Relaxed structures from a DFT study of Al on Zr's site near the interface of amorphous ZrO2 on amorphous Al2O3

They can include metastable forms and reference structures, such as a clean host or a free molecule. Learned potentials proposed many of the starting structures, and made any amorphous part.

A periodic cell (Al105O316Zr79, net moment 1 μB), relaxed in HSE06:
500
Lattice="11 11 0 -11 11 0 0 0 23.5601" pbc="T T T"
Al 3.274 7.123 0.087
Al 3.273 18.136 0.091
O 0.713 4.507 0.195
Zr 0.017 6.55 0.192
O 0.695 15.505 0.153
Zr 0.013 17.55 0.166
Zr 1.102 9.469 0.387
Zr -6.386 13.23 0.448
Zr 4.613 13.23 0.434
Zr 1.089 20.463 0.393
O -1.393 3.077 0.539
O -3.902 7.255 0.499
O 7.133 7.26 0.477
O -1.409 14.076 0.526
O 3.719 5.396 0.567
O -8.721 11.149 0.595
O 2.289 11.157 0.567
O 3.726 16.415 0.559
Zr -2.894 12.781 0.817
Zr 8.116 12.806 0.809
Zr 8.057 8.891 1.039
Zr 4.462 9.97 1.032
O -0.937 8.258 1.071
Zr -2.98 8.908 1.061
Zr -6.543 9.976 1.064
O -0.902 19.276 1.059
O 1.664 7.567 1.231
O 1.647 18.559 1.266
O 4.362 7.726 1.45
O -6.641 7.764 1.438
O -2.443 10.937 1.424
O 8.543 10.942 1.403
O -3.597 4.993 1.61
O -3.609 15.994 1.608
O 0.865 1.964 1.693
O 6.296 9.768 1.719
O 0.846 12.947 1.675
O -4.711 9.804 1.752
Zr -5.672 5.761 1.904
Zr 5.295 5.753 1.948
O 4.359 12.046 1.998
O -6.684 12.057 2.024
O -6.03 14.649 2.041
O 4.976 14.654 2.01
O -0.786 5.812 2.122
O -0.787 16.851 2.107
Zr 0.012 3.829 2.238
Zr -0.013 14.81 2.166
O 0.711 9.845 2.36
O 0.734 20.815 2.382
O 3.272 9.843 2.647
O -4.073 12.613 2.582
O 6.974 12.644 2.613
O -7.702 9.857 2.713
Zr -8.951 11.583 2.765
Zr 2.058 11.584 2.761
Zr -0.401 8.112 3.086
O -2.537 8.947 3.121
O 8.486 8.928 3.106
O 1.584 15.304 3.104
Zr -0.35 19.035 3.072
Zr 2.953 7.903 3.235
Zr 2.975 18.908 3.248
Zr 7.391 10.764 3.335
O 1.502 4.248 3.385
Zr -2.726 5.334 3.415
O 3.87 6.083 3.416
O -4.355 6.695 3.395
O 6.626 6.681 3.409
Zr -3.598 10.785 3.433
Zr -2.732 16.345 3.398
O 3.926 17.119 3.38
O -1.552 3.568 3.565
Zr -5.837 13.371 3.618
Zr 5.164 13.391 3.615
O -1.53 14.603 3.564
O 1.196 7.152 3.827
O 1.267 18.042 3.886
O 3.288 12.57 4.115
O -7.787 12.664 4.114
O 8.986 11.618 4.247
O -1.965 11.727 4.212
O -4.049 14.939 4.232
O 6.927 14.933 4.226
O -1.605 6.955 4.4
O -1.604 17.946 4.389
O -4.937 9.596 4.469
O 6.138 9.628 4.495
O -10.046 11.725 4.479
O 0.969 11.731 4.464
Zr 2.653 15.979 4.612
O 4.399 14.914 4.715
Zr 2.718 4.975 4.784
O -6.571 14.874 4.77
Zr -3.525 7.948 4.878
Zr 7.477 7.96 4.896
O -0.111 8.995 4.981
Zr -2.655 13.507 5.019
Zr 8.318 13.451 5
O -0.042 19.938 4.952
O -7.537 8.382 5.135
O 3.515 8.461 5.063
O -4.536 12.467 5.145
O 6.412 12.521 5.2
Zr -0.616 10.848 5.54
Zr 10.381 10.791 5.551
O -3.423 5.964 5.693
O -2.526 9.654 5.666
O 1.817 14.396 5.666
O -3.46 17.002 5.748
O 8.596 9.499 5.763
Zr -8.713 12.42 5.946
Zr 2.319 12.401 5.965
Zr -5.134 15.763 6.025
Zr 5.858 15.762 5.993
O 1.813 3.503 6.089
O 1.79 6.244 6.062
Zr -0.021 7.168 6.082
Zr -6.229 9.457 6.133
Zr -0.091 18.149 6.091
O -1.014 1.85 6.222
Zr 4.783 9.465 6.161
O 1.623 16.934 6.167
O -6.89 11.431 6.261
O 4.122 11.426 6.34
O -0.987 12.944 6.283
O -0.763 16.168 6.303
O -0.549 5.188 6.418
O 4.215 5.885 6.5
O 4.195 16.914 6.479
O -4.504 8.322 6.641
O -3.153 3.479 6.676
O 6.499 8.345 6.663
O -3.231 14.477 6.704
O -9.702 10.897 6.804
O 1.256 10.886 6.783
O -6.088 14.255 7.21
O 4.933 14.284 7.198
Zr 0.77 15.131 7.237
Al 0.629 4.15 7.392
Zr -5.28 12.405 7.436
Zr 5.751 12.421 7.448
O 1.128 19.107 7.447
Zr -2.388 5.247 7.488
O 1.08 8.136 7.514
Zr -2.459 16.247 7.547
O -1.607 7.311 7.647
Zr -3.202 9.714 7.57
Zr 7.812 9.722 7.606
O -1.105 10.491 7.595
O 9.947 10.481 7.642
O -3.25 11.819 7.645
O 7.787 11.813 7.627
Zr 2.854 6.914 7.703
Zr 2.903 17.903 7.673
O -1.539 18.259 7.694
O 1.447 2.414 7.886
O 3.781 8.751 7.942
O -5.202 10.358 7.91
O 1.617 13.327 7.926
O -4.497 5.283 7.951
O -7.234 8.747 7.96
O 5.824 10.374 7.951
O -4.526 16.259 8.01
Zr -1.41 1.638 8.204
Zr -1.477 12.63 8.256
O -0.874 3.716 8.399
O 1.52 5.366 8.432
O -0.953 14.737 8.437
Zr 0.721 9.916 8.468
O 1.589 16.458 8.544
Zr 0.777 20.868 8.468
O -7.071 11.985 8.86
O 4.045 12.027 8.964
Zr -5.877 15.204 9.032
Zr 5.175 15.255 9.02
O -4.858 13.378 9.237
O 6.21 13.431 9.217
O 4.104 6.018 9.436
O 4.138 17.071 9.443
O 0.132 0.847 9.476
O -2.341 5.553 9.519
O 8.372 9.242 9.486
O -2.631 9.26 9.469
Zr -6.684 10.031 9.541
Zr 4.321 10.04 9.541
O -0.02 11.761 9.524
O -2.379 16.58 9.575
O 3.224 3.609 9.738
O 2.2 10.45 9.796
Zr -8.711 12.78 9.838
Zr 2.287 12.803 9.798
O 3.279 14.65 9.754
Zr -1.525 7.44 9.881
O -8.791 10.39 9.852
Zr -1.513 18.435 9.928
O 0.07 19.727 10.046
O -2.008 2.17 10.088
O 0.043 8.732 10.055
O -2.067 13.204 10.123
O 2.283 7.393 10.165
O -5.219 8.512 10.168
O 5.769 8.512 10.175
O 2.319 18.399 10.306
Zr 2.126 5.335 10.371
Zr 2.206 16.323 10.475
Zr -1.355 4.05 10.594
Zr -1.373 15.07 10.627
O 0.856 3.734 10.66
O 5.819 10.948 10.738
O -5.165 10.957 10.672
O 0.88 14.745 10.656
O -0.341 6.071 11.071
Zr -6.501 7.282 11.105
Zr 4.477 7.253 11.068
Zr -5.352 12.886 11.135
Zr 5.593 12.901 11.075
O -5.39 15.03 11.075
O 5.635 15.059 11.055
O -0.362 17.077 11.111
Zr -3.703 9.616 11.177
Zr 7.289 9.616 11.194
Zr -0.771 0.868 11.44
O 3.633 9.077 11.424
Zr 1.541 8.932 11.547
O -7.308 9.115 11.469
Zr -0.798 11.87 11.465
O -7.28 12.598 11.458
O 3.693 12.65 11.485
O -2.543 7.847 11.566
O -2.543 18.855 11.599
Zr 1.585 19.945 11.573
O 1.321 1.454 11.763
O 1.295 12.452 11.752
O -2.767 11.341 11.919
O 8.271 11.325 11.897
O -2.714 4.471 12.117
O -2.741 15.47 12.136
O -0.799 2.726 12.236
O 3.215 5.943 12.159
O -4.804 6.567 12.198
O 6.174 6.565 12.189
O -0.805 13.751 12.245
O 3.273 16.913 12.209
Al -4.433 4.836 12.263
O -0.027 10.125 12.288
Al -4.459 15.836 12.273
O -0.012 21.13 12.277
Al 0.901 3.2 12.38
Al 0.899 14.19 12.376
Al -0.218 6.277 12.846
Al -8.249 12.23 12.936
Al 2.733 12.227 12.931
O 6.479 13.091 12.892
Al -0.207 17.284 12.879
O 1.133 7.466 12.988
O -4.515 13.103 12.952
O 1.153 18.46 13.023
Al -3.421 7.353 13.107
Al -3.44 18.347 13.115
O 0.661 4.784 13.241
O -4.001 9.104 13.15
O 6.975 9.101 13.157
O 0.689 15.788 13.235
O -8.872 10.479 13.41
O 2.116 10.482 13.412
Al -2.877 12.336 13.515
Al 8.127 12.337 13.478
O 2.223 2.907 13.559
O 2.206 13.892 13.569
O -1.88 6.326 13.674
O -1.881 17.32 13.691
Al 2.76 6.588 13.79
O 4.246 11.65 13.834
O -6.745 11.655 13.839
O -1.163 11.762 13.838
O 9.839 11.756 13.828
Al 2.766 17.586 13.814
O -4.353 4.635 14.025
O -4.364 15.642 14.035
Al -2.568 4.564 14.122
O -7.438 8.188 14.146
O 3.549 8.193 14.14
Al -10.671 10.681 14.055
Al 0.329 10.68 14.062
Al -2.58 15.564 14.13
O -2.341 2.827 14.419
Al -7.411 10.016 14.438
Al 3.581 10.021 14.437
Al -5.361 12.526 14.428
Al 5.638 12.536 14.377
O -2.342 13.83 14.441
O 4.395 5.879 14.636
O -3.955 11.453 14.711
O 7.041 11.465 14.684
O 4.406 16.877 14.665
Al -4.133 9.678 14.829
Al 6.857 9.695 14.827
Al 1.516 4.079 14.859
O -4.208 7.341 14.9
O 6.783 7.327 14.898
Al 1.52 15.075 14.86
O 0.85 1.192 15.089
Al -0.783 2.117 15.084
O 0.844 12.189 15.106
Al -0.78 13.122 15.096
O 1.962 5.823 15.245
Al -6.08 7.545 15.19
Al 4.91 7.547 15.177
Al -5.585 15.637 15.293
Al 5.43 15.628 15.291
O 1.965 16.817 15.259
O -5.808 9.499 15.422
O 5.187 9.498 15.424
O -0.192 9.641 15.395
O -0.192 20.641 15.388
O -0.179 3.822 15.506
O -5.771 13.844 15.543
O 5.241 13.832 15.532
O -0.175 14.828 15.505
O -2.772 9.179 15.839
O 8.221 9.18 15.828
O -2.572 5.209 15.966
O -7.95 10.777 15.959
O 3.054 10.784 15.962
O -2.576 16.21 15.97
Al -2.798 7.313 16.091
Al -2.801 18.31 16.083
O 2.378 3.176 16.181
Al -8.82 12.322 16.236
Al 2.181 12.324 16.239
O 2.383 14.177 16.185
O -1.025 7.082 16.39
O -1.027 18.085 16.388
Al -1.685 10.42 16.548
Al 9.313 10.419 16.538
O -1.399 12.218 16.492
O 9.604 12.217 16.483
Al -0.771 5.183 16.616
Al -0.776 16.183 16.618
Al 0.05 8.459 16.687
Al 0.05 19.461 16.682
O 4.331 7.361 16.841
O -6.658 7.379 16.855
Al 2.239 6.239 16.99
Al 2.231 17.235 17
O -5.161 15.884 17.057
O 5.846 15.883 17.056
Al -6.658 10.312 17.177
Al 4.339 10.313 17.181
O 1.616 7.912 17.344
Al -5.516 13.438 17.314
Al 5.489 13.43 17.309
O 1.617 18.913 17.343
O -5.735 11.766 17.379
O 5.27 11.758 17.42
Al -3.367 4.657 17.505
O 0.7 5.494 17.544
O -3.77 13.852 17.53
O 7.235 13.851 17.522
Al -3.372 15.659 17.505
O 0.692 16.497 17.55
O -3.645 7.156 17.679
Al 8.487 12.653 17.744
O -3.65 18.152 17.671
O -0.649 9.706 17.817
O -2.986 10.97 17.825
O 8.013 10.972 17.812
Al -2.518 12.653 17.75
O -0.649 20.711 17.809
O -8.553 12.53 17.945
O 2.453 12.532 17.948
Al 2.509 3.374 17.973
Al -5.381 7.639 18.007
Al 5.611 7.628 17.995
Al 2.516 14.374 17.976
O -1.438 4.373 18.117
O 3.17 5.171 18.067
O -1.444 15.366 18.114
O 3.171 16.176 18.075
O -5.452 9.369 18.197
O 5.542 9.356 18.19
O -8.027 10.065 18.403
O 2.967 10.061 18.402
Al 4.877 4.981 18.628
O -6.62 14.163 18.584
O 4.386 14.168 18.579
Al 4.883 15.986 18.627
Al 2.118 8.648 18.885
Al -4.096 10.218 18.92
Al 6.895 10.222 18.904
Al 2.122 19.651 18.881
O 1.139 3.54 19.148
O 1.139 14.54 19.147
Al 0.12 5.043 19.228
O -3.412 5.106 19.248
Al 0.116 16.042 19.23
O -3.414 16.106 19.248
O -1.907 2.055 19.318
O -1.91 13.052 19.325
O -5.703 6.587 19.358
O 5.291 6.583 19.352
Al -0.327 10.371 19.432
Al -0.327 21.377 19.424
Al -3.005 6.935 19.464
Al -8.347 11.497 19.455
Al 2.657 11.495 19.454
Al -3.006 17.94 19.453
O -1.275 6.822 19.68
O -3.344 8.822 19.712
O 7.66 8.83 19.697
O -1.275 17.823 19.665
Al -2.215 3.83 19.781
O 0.654 8.97 19.845
O -10.169 11.629 19.765
O 0.833 11.625 19.762
Al -2.221 14.828 19.777
O 0.655 19.975 19.834
O 1.111 6.225 20.175
O 3.023 7.913 20.18
O 1.108 17.224 20.179
O 3.02 18.917 20.181
O -4.333 11.41 20.283
O 6.67 11.411 20.276
Al 0.971 2.309 20.407
Al 0.971 13.303 20.4
O -5.692 15.43 20.448
O -8.276 12.994 20.472
O 2.724 12.996 20.472
O 5.306 15.436 20.453
Al -0.006 7.533 20.618
O -1.579 10.785 20.576
O 9.424 10.791 20.569
Al -7.052 14.209 20.585
Al 3.945 14.215 20.587
Al -0.008 18.538 20.603
Al -2.775 12.274 20.718
Al 8.225 12.278 20.71
O -0.779 15.218 20.747
O -0.773 4.211 20.757
O -7.285 10.626 20.771
O 3.719 10.624 20.764
Al 2.675 6.299 21.017
O 7.786 14.033 21.044
Al 2.671 17.305 21.021
O -3.206 14.031 21.055
Al -5.311 6.076 21.18
Al 5.694 6.073 21.172
O -3.759 6.944 21.179
O -3.759 17.949 21.164
O 2.956 4.514 21.357
Al -3.781 8.678 21.418
Al 7.228 8.683 21.403
Al -7.066 8.874 21.398
Al 3.944 8.869 21.389
Al 5.243 11.275 21.444
O 2.955 15.522 21.361
Al -5.762 11.275 21.457
O -5.967 13.217 21.607
O 5.031 13.222 21.605
O -5.364 9.36 21.701
O 5.643 9.356 21.689
O 4.299 6.939 21.941
O -6.704 6.951 21.945
Al -4.658 14.454 21.853
Al 6.342 14.459 21.85
O 0.436 2.415 22.123
O 0.422 13.406 22.109
O 0.039 8.041 22.323
Al -1.512 10.626 22.327
Al 9.494 10.641 22.319
O 0.036 19.041 22.308
O -2.577 12.009 22.495
O 8.438 12.027 22.486
Al -0.677 3.848 22.585
O -4.643 5.065 22.598
O -2.635 9.294 22.605
O 8.379 9.301 22.587
Al -0.69 14.843 22.563
O -4.64 16.063 22.587
O 1.927 6.332 22.667
O 1.927 17.344 22.675
O -1.607 5.487 22.969
O -1.615 16.483 22.963
Al 2.466 4.54 23.124
O -7.908 8.929 23.062
O 3.119 8.925 23.059
O 0.022 10.938 23.08
Al 2.467 15.546 23.129
O 0.023 21.946 23.089
O -5.953 11.344 23.24
O 5.061 11.342 23.222
Al 1.246 1.546 23.52
O 2.751 2.771 23.458
Al -3.281 5.698 23.533
Al 1.243 12.541 23.503
O -4.458 13.694 23.52
O 6.548 13.693 23.514
O 2.744 13.778 23.456
Al -3.288 16.689 23.531

A periodic cell (Al105O316Zr79, charge -1), relaxed in HSE06:
500
Lattice="11 11 0 -11 11 0 0 0 23.5601" pbc="T T T"
Al 3.268 7.136 0.094
Al 3.271 18.142 0.106
O 0.708 4.515 0.174
Zr 0.012 6.563 0.187
O 0.699 15.513 0.159
Zr 0.009 17.56 0.171
Zr 1.109 9.481 0.397
Zr 4.622 13.224 0.427
Zr 1.089 20.474 0.423
O -1.393 3.077 0.53
O -3.895 7.263 0.488
O 7.144 7.284 0.459
Zr -6.385 13.229 0.457
O -1.403 14.079 0.533
O 3.716 5.407 0.567
O -8.714 11.151 0.611
O 2.29 11.167 0.565
O 3.729 16.42 0.566
Zr -2.889 12.784 0.82
Zr 8.123 12.787 0.805
O -0.933 8.277 1.068
Zr -2.98 8.917 1.064
Zr 8.05 8.924 1.052
Zr -6.548 9.977 1.083
Zr 4.482 9.969 1.05
O -0.896 19.294 1.058
O 1.662 7.578 1.221
O 1.651 18.563 1.278
O 4.37 7.737 1.447
O -2.436 10.941 1.419
O 8.584 10.939 1.382
O -6.642 7.766 1.454
O -3.604 5 1.604
O -3.611 16.009 1.605
O 0.868 1.962 1.695
O 0.86 12.962 1.68
O -4.711 9.812 1.758
O 6.311 9.802 1.75
Zr -5.67 5.759 1.913
Zr 5.28 5.759 1.956
O 4.344 12.044 1.989
O -6.694 12.059 2.037
O -6.031 14.648 2.033
O 4.98 14.644 2.008
O -0.81 5.824 2.102
O -0.787 16.86 2.109
Zr 0.013 3.835 2.204
Zr 0.005 14.823 2.178
O 0.708 9.867 2.36
O 0.729 20.829 2.403
O 3.268 9.84 2.646
O -4.075 12.611 2.571
O 6.955 12.606 2.559
O -7.708 9.853 2.737
Zr -8.927 11.61 2.792
Zr 2.075 11.591 2.763
Zr -0.398 8.132 3.087
O 8.496 8.934 3.108
O -2.54 8.952 3.122
O 1.594 15.317 3.128
Zr -0.374 19.064 3.074
O 1.544 4.305 3.247
Zr 2.967 7.904 3.266
Zr 2.965 18.902 3.27
Zr -2.71 5.346 3.404
O 3.892 6.103 3.418
O -4.355 6.698 3.392
O 6.637 6.693 3.41
Zr -3.597 10.794 3.447
Zr 7.418 10.778 3.434
Zr -2.73 16.349 3.391
O 3.923 17.11 3.388
O -1.522 3.602 3.57
Zr -5.834 13.381 3.627
Zr 5.201 13.361 3.593
O -1.518 14.61 3.565
O 1.192 7.164 3.808
O 1.234 18.089 3.919
O 9.086 11.694 4.137
O 3.323 12.549 4.124
O -7.774 12.696 4.139
O -1.95 11.733 4.203
O -4.038 14.938 4.226
O 6.948 14.911 4.198
O -1.593 6.963 4.395
O -1.611 17.949 4.391
O -4.942 9.598 4.469
O 6.092 9.575 4.466
O 0.993 11.735 4.469
O -10.018 11.76 4.499
Zr 2.714 15.932 4.637
O 4.448 14.873 4.723
Zr 2.674 4.926 4.762
O -6.556 14.903 4.75
Zr -3.521 7.948 4.878
Zr 7.475 7.963 4.886
O -0.107 8.999 4.984
Zr -2.642 13.512 5.017
Zr 8.37 13.464 4.983
O -0.097 19.947 4.975
O 3.505 8.489 5.09
O 6.528 12.406 5.097
O -4.517 12.459 5.127
O -7.532 8.354 5.159
Zr 10.392 10.825 5.516
Zr -0.6 10.854 5.534
O -3.396 5.958 5.672
O -2.529 9.667 5.655
O 8.491 9.676 5.651
O 1.846 14.365 5.676
O -3.46 17.003 5.743
O 1.79 3.53 5.963
O 1.824 6.273 6.025
Zr 2.36 12.382 5.974
Zr -8.728 12.486 6.003
Zr 5.92 15.729 5.988
Zr -5.138 15.776 6.022
Zr -0.006 7.145 6.08
Zr -6.23 9.472 6.132
O 1.656 16.899 6.15
Zr -0.049 18.128 6.054
O -1.023 1.847 6.227
Zr 4.811 9.472 6.169
O -6.882 11.442 6.254
O -0.972 12.946 6.282
O -0.74 16.161 6.301
O -0.508 5.169 6.425
O 4.176 11.439 6.362
O 4.247 5.906 6.518
O 4.217 16.868 6.471
O -3.198 3.492 6.64
O -4.497 8.324 6.637
O 6.54 8.356 6.667
O -3.208 14.479 6.7
O -9.691 10.91 6.816
O 1.279 10.877 6.78
O -6.095 14.256 7.192
O 4.979 14.259 7.205
Zr 0.789 15.117 7.238
Al 0.703 4.046 7.392
Zr -5.291 12.405 7.435
O 1.155 19.07 7.421
Zr -2.344 5.226 7.494
O 1.085 8.13 7.516
Zr 5.814 12.419 7.517
Zr -2.451 16.259 7.528
O -1.592 7.291 7.648
Zr -3.201 9.723 7.561
Zr 7.855 9.751 7.586
O 9.962 10.421 7.573
O -1.097 10.493 7.586
O -3.251 11.823 7.641
Zr 2.939 17.887 7.645
Zr 2.868 6.915 7.684
O 7.847 11.837 7.703
O -1.543 18.282 7.653
O -4.469 5.289 7.948
O -5.201 10.357 7.903
O 1.643 13.313 7.934
O 1.314 2.354 8.019
O -7.221 8.737 7.956
O 3.802 8.755 7.951
O 5.865 10.373 7.967
O -4.514 16.245 8.009
Zr -1.278 1.623 8.249
Zr -1.478 12.633 8.251
O -0.902 3.734 8.392
O 1.564 5.342 8.401
O -0.93 14.733 8.439
Zr 0.774 20.829 8.441
Zr 0.727 9.913 8.462
O 1.613 16.453 8.533
O -7.077 11.986 8.829
O 4.098 12.038 9.001
Zr -5.884 15.204 9.023
Zr 5.204 15.267 9.016
O -4.873 13.38 9.228
O 6.25 13.449 9.248
O 4.116 6.024 9.439
O 4.154 17.073 9.437
O -2.343 5.557 9.527
O 8.384 9.244 9.483
O -2.632 9.26 9.459
Zr -6.691 10.045 9.534
Zr 4.332 10.036 9.549
O -0.024 11.759 9.522
O 0.008 0.627 9.564
O -2.367 16.583 9.554
O 3.224 3.606 9.74
O 3.307 14.643 9.741
O -8.794 10.381 9.819
O 2.212 10.467 9.78
Zr -8.768 12.78 9.755
Zr 2.297 12.802 9.807
Zr -1.526 7.439 9.877
Zr -1.516 18.439 9.916
O 0.093 19.67 10.038
O -1.965 2.175 10.095
O 0.044 8.737 10.051
O -2.069 13.207 10.116
O 2.277 7.385 10.169
O -5.223 8.514 10.171
O 5.771 8.515 10.189
Zr 2.131 5.324 10.348
O 2.344 18.389 10.329
Zr 2.237 16.309 10.463
Zr -1.357 4.054 10.6
Zr -1.369 15.075 10.618
O 0.835 3.751 10.655
O -5.156 10.963 10.651
O 0.909 14.737 10.655
O 5.815 10.948 10.765
O -0.349 6.085 11.075
Zr 4.472 7.247 11.07
Zr -6.511 7.297 11.107
Zr -5.372 12.89 11.13
Zr 5.578 12.904 11.082
O -5.387 15.035 11.066
O 5.629 15.066 11.061
O -0.375 17.06 11.111
Zr -3.706 9.618 11.168
Zr 7.295 9.615 11.186
O 3.624 9.077 11.419
O -7.274 12.586 11.445
Zr -0.794 0.853 11.472
Zr 1.535 8.922 11.544
O -7.312 9.134 11.468
Zr -0.8 11.87 11.457
O 3.68 12.663 11.503
O -2.548 7.852 11.561
O -2.542 18.852 11.594
Zr 1.581 19.948 11.563
O 1.311 1.459 11.733
O 1.287 12.445 11.759
O -2.765 11.34 11.917
O 8.245 11.332 11.912
O -2.724 4.473 12.128
O -2.741 15.474 12.129
O 3.217 5.941 12.159
O -4.81 6.574 12.204
O 6.174 6.564 12.19
O -0.804 13.755 12.233
O 3.28 16.897 12.212
O -0.802 2.735 12.261
Al -4.443 4.844 12.268
O -0.033 10.122 12.286
Al -4.458 15.836 12.266
O -0.026 21.105 12.296
Al 0.898 3.195 12.368
Al 0.899 14.191 12.375
Al -0.217 6.277 12.847
Al -8.253 12.228 12.903
Al 2.72 12.223 12.942
O -4.52 13.102 12.948
O 6.46 13.095 12.903
Al -0.207 17.28 12.872
O 1.132 7.468 12.994
O 1.156 18.453 13.018
Al -3.423 7.358 13.101
O -4.004 9.109 13.147
Al -3.439 18.348 13.11
O 0.669 4.787 13.238
O 6.981 9.099 13.157
O 0.682 15.784 13.242
O -8.879 10.484 13.403
O 2.109 10.477 13.417
Al -2.881 12.337 13.508
Al 8.109 12.338 13.489
O 2.215 2.896 13.552
O 2.198 13.89 13.576
O -1.881 6.33 13.676
O -1.882 17.321 13.691
Al 2.757 6.584 13.786
O 4.232 11.648 13.845
O -6.752 11.654 13.837
O 9.822 11.746 13.842
O -1.165 11.764 13.836
Al 2.761 17.583 13.808
O -4.359 4.639 14.03
O -4.364 15.641 14.03
Al -2.573 4.561 14.115
O -7.44 8.188 14.139
O 3.547 8.189 14.141
Al 0.322 10.677 14.058
Al -2.58 15.565 14.121
Al 0.324 21.674 14.059
O -2.356 2.825 14.431
Al -7.418 10.02 14.429
Al 3.572 10.016 14.441
Al -5.367 12.525 14.42
Al 5.623 12.535 14.386
O -2.342 13.832 14.434
O 4.394 5.876 14.639
O -3.958 11.454 14.709
O 7.027 11.464 14.692
O 4.4 16.879 14.671
Al 1.512 4.074 14.848
Al -4.137 9.678 14.825
Al 6.854 9.692 14.825
O -4.212 7.346 14.899
O 6.78 7.326 14.899
Al 1.514 15.073 14.861
O 0.84 1.188 15.092
Al -0.79 2.115 15.079
O 0.84 12.185 15.108
Al -0.783 13.12 15.094
O 1.96 5.82 15.244
Al -6.084 7.548 15.187
Al 4.908 7.544 15.176
Al -5.583 15.635 15.288
Al 5.424 15.63 15.293
O 1.961 16.816 15.26
O -5.812 9.501 15.421
O 5.183 9.495 15.424
O -0.198 9.64 15.394
O -0.193 20.636 15.395
O -0.184 3.822 15.499
O -5.771 13.843 15.54
O 5.232 13.836 15.536
O -0.178 14.823 15.511
O -2.776 9.18 15.838
O 8.219 9.179 15.826
O -2.576 5.212 15.964
O -7.957 10.771 15.956
O 3.045 10.774 15.968
O -2.578 16.208 15.969
Al -2.8 7.312 16.087
Al -2.803 18.309 16.081
O 2.373 3.173 16.175
Al -8.824 12.319 16.228
Al 2.177 12.32 16.242
O 2.377 14.174 16.188
O -1.028 7.083 16.39
O -1.03 18.082 16.392
Al -1.689 10.419 16.547
Al 9.312 10.418 16.536
O -1.404 12.218 16.491
O 9.601 12.216 16.485
Al -0.775 5.181 16.611
Al -0.779 16.18 16.619
Al 0.047 8.46 16.686
Al 0.047 19.457 16.689
O 4.331 7.364 16.842
O -6.661 7.384 16.854
Al 2.235 6.236 16.986
Al 2.226 17.233 16.999
O -5.16 15.884 17.053
O 5.843 15.884 17.057
Al -6.659 10.308 17.169
Al 4.338 10.309 17.181
O 1.614 7.91 17.343
Al -5.519 13.434 17.309
Al 5.483 13.43 17.31
O 1.615 18.91 17.347
O -5.74 11.763 17.375
O 5.26 11.759 17.41
Al -3.37 4.656 17.502
O 0.696 5.492 17.54
O -3.772 13.849 17.529
O 7.23 13.85 17.524
Al -3.373 15.654 17.503
O 0.688 16.496 17.552
O -3.647 7.158 17.677
Al 8.482 12.649 17.741
O -3.65 18.153 17.671
O -0.65 9.709 17.816
O -2.989 10.97 17.826
O 8.008 10.968 17.811
Al -2.519 12.652 17.751
O -0.653 20.709 17.812
O -8.552 12.527 17.939
Al 2.51 3.37 17.967
Al -5.382 7.64 18.005
Al 5.611 7.627 17.994
O 2.448 12.529 17.951
Al 2.513 14.372 17.978
O -1.441 4.368 18.111
O 3.169 5.168 18.061
O -1.446 15.361 18.113
O 3.169 16.175 18.072
O -5.452 9.369 18.197
O 5.544 9.356 18.193
O -8.024 10.062 18.402
O 2.968 10.059 18.405
Al 4.876 4.979 18.624
O -6.62 14.162 18.578
O 4.382 14.167 18.579
Al 4.879 15.986 18.627
Al 2.117 8.646 18.884
Al -4.097 10.217 18.923
Al 6.902 10.213 18.91
Al 2.124 19.65 18.884
O 1.139 3.537 19.144
Al 0.121 5.04 19.224
O -3.412 5.106 19.244
O 1.136 14.541 19.15
Al 0.112 16.045 19.234
O -3.415 16.105 19.244
O -1.904 2.052 19.312
O 5.289 6.581 19.349
O -1.91 13.05 19.325
O -5.706 6.588 19.357
Al -0.328 10.371 19.433
Al -0.325 21.376 19.424
Al -3.006 6.935 19.46
Al -8.343 11.497 19.452
Al 2.658 11.495 19.458
Al -3.003 17.937 19.45
O -1.275 6.818 19.67
O -3.342 8.823 19.713
O 7.67 8.825 19.701
O -1.27 17.813 19.659
Al -2.215 3.827 19.774
O 0.653 8.968 19.84
O -10.165 11.628 19.762
O 0.833 11.624 19.767
Al -2.223 14.826 19.778
O 0.654 19.971 19.833
O 1.113 6.224 20.17
O 3.022 7.915 20.18
O 1.111 17.223 20.183
O 3.019 18.92 20.189
O -4.335 11.41 20.285
O 6.673 11.41 20.272
Al 0.973 2.308 20.406
Al 0.97 13.305 20.404
O -5.694 15.429 20.446
O 5.303 15.437 20.45
O -8.274 12.996 20.466
O 2.723 12.998 20.473
Al -0.008 7.529 20.612
O -1.58 10.785 20.577
O 9.429 10.79 20.569
Al -7.052 14.211 20.589
Al 3.944 14.217 20.592
Al -0.008 18.535 20.604
O -0.773 4.208 20.749
Al -2.776 12.273 20.719
Al 8.229 12.275 20.706
O -7.287 10.627 20.774
O 3.722 10.626 20.764
O -0.783 15.218 20.75
Al 2.675 6.302 21.019
O -3.213 14.029 21.049
O 7.784 14.03 21.032
Al 2.672 17.31 21.03
Al -5.312 6.077 21.18
Al 5.694 6.072 21.17
O -3.76 6.944 21.174
O -3.756 17.943 21.158
O 2.955 4.516 21.358
Al -3.78 8.678 21.419
Al 7.236 8.676 21.41
Al -7.066 8.875 21.407
Al 3.947 8.868 21.392
Al 5.248 11.27 21.443
O 2.956 15.527 21.366
Al -5.764 11.275 21.463
O -5.969 13.217 21.611
O 5.032 13.221 21.602
O -5.363 9.361 21.698
O 5.648 9.353 21.677
Al 6.346 14.456 21.849
O 4.301 6.941 21.937
O -6.702 6.953 21.948
Al -4.658 14.453 21.858
O 0.44 2.415 22.121
O 0.427 13.414 22.114
O 0.024 8.038 22.312
Al -1.51 10.629 22.329
Al 9.501 10.641 22.322
O 0.026 19.035 22.305
O -2.571 12.015 22.493
O 8.444 12.028 22.476
Al -0.678 3.851 22.578
O -4.641 5.065 22.592
O -2.638 9.301 22.605
O 8.382 9.306 22.587
Al -0.688 14.849 22.571
O -4.638 16.065 22.584
O 1.928 6.341 22.664
O 1.93 17.351 22.683
O -1.61 5.489 22.958
O -1.614 16.486 22.966
Al 2.466 4.546 23.126
O -7.903 8.931 23.074
O 3.125 8.931 23.058
O 0.025 10.943 23.076
Al 2.471 15.552 23.135
O 0.038 21.946 23.081
O -5.957 11.34 23.248
O 5.071 11.335 23.221
Al 1.249 1.543 23.523
O 2.755 2.775 23.46
Al -3.281 5.702 23.529
Al 1.248 12.551 23.509
O -4.457 13.692 23.519
O 6.554 13.691 23.505
O 2.753 13.785 23.455
Al -3.29 16.706 23.53
